Computed values

HSE06-D3(BJ)//r2SCAN+rVV10 predicts that a full inhibitor layer of isopropanol (bound by iPrOH → C3H7O* + H*, opening a bond of the surface) on amorphous SiO₂ with 4.1×10¹⁴ OH/cm² (1.45 nm² slab cell, inhibitor loading 1.4 molecules/nm²) (remark: r2SCAN+rVV10 missed its lab check on layers' densities and losses; one more molecule would fit; one patch of a glass that a learned potential made; sensitive to the site; the layer with a gap isn't in its best packing; the slab has a lower form; this layer may not form) has a reaction energy of re-inserting the least stable molecule into the layer of -2.12 eV.